DFT results

| formula | symmetry | case | theory | remark | result |
|---|---|---|---|---|---|
| B1 ScP | - | - | DFT-LDA | - | bulk modulus 110 GPa |
| La2In2Si3Ge | P3m1 | - | DFT (r2SCAN) | - | formation energy -0.46 eV/atom |
| Sr2CaMoO6 | C2/m | - | DFT (PBEsol) | - | lowest optical phonon at the zone centre (negative if imaginary) 62.64 cm⁻¹; mean electronic relative permittivity 4.750; long-wavelength refractive index (mean over directions) 2.179 |
| monoclinic Mg2ZnCdTe4 | Pm, monoclinic | -1.2% (001) biaxial strain | DFT (PBEsol) | - | volume 31.8 Å³/atom |
| tetragonal LaYMo2B2N2 | P4mm, tetragonal | - | rev-vdW-DF2 | doubtful: it includes the strain energy of another functional's geometry | formation energy -0.94 eV/atom |
| orthorhombic Ga3AlP2Sb2 | Cmm2, orthorhombic | - | DFT (r2SCAN) | - | computed smallest direct gap 0.642 eV |
| tetragonal HfO2 | - | uniaxial [110] strain of +2%, laterally clamped | DFT (PBEsol) | - | energy relative to the unstrained cell 6.543 meV/atom; uniaxial stress, positive in tension 9.433 GPa |
| CsInW2O8 | P-3m1 | - | DFT (PBEsol) | - | shear modulus (Hill average) 15.71 GPa; Young's modulus (Hill average) 39.39 GPa; elastic constant C11 76.14 GPa; elastic constant C12 34.67 GPa; elastic constant C13 12.23 GPa |
| tetragonal LaNb2Ru3 | P4/mmm, tetragonal | - | DFT (PBEsol) | - | bulk modulus 168 GPa |
| HfTaNbC3 | Imm2 | -1.5% uniaxial strain along [100] | DFT (PBEsol) | - | density of states within about 0.2 eV of the Fermi level 0.299 states/eV per atom; energy relative to the unstrained cell 4.106 meV/atom; uniaxial stress, positive in tension -7.782 GPa |
| monoclinic AlSnGe2C3N | Pm, monoclinic | - | hybrid DFT (HSE06) | - | volume 12.6 Å³/atom |
| PdP2O6 | Pmna | +1.5% uniaxial strain along [100] | hybrid DFT (HSE06) | - | lowest optical phonon at the zone centre (negative if imaginary) 45.01 cm⁻¹ |
| orthorhombic Zr3MoSi2Ge2 | Pmm2, orthorhombic | - | SCAN+rVV10 | - | computed band gap 0.00 eV |
| trigonal Hg3Zn3Se5Te | P3m1, trigonal | - | hybrid DFT (HSE06) | - | volume 27.3 Å³/atom |
| Ba3S2Te | P-3m1 | - | DFT (PBEsol) | - | elastic Debye temperature 220.9 K |
| hexagonal Zn3SeC3 | P-6m2, hexagonal | - | DFT (PBEsol) | - | computed band gap 0.00 eV |